compound  symmetry  theory  remark  formation energy from the elements [eV per atom]
LaHfPd2  P4/mmm, no. 123  PBEsol  -  -0.67
Au2SnSb  R3m  HSE06  doubtful: it includes the strain energy of another functional's geometry  0.01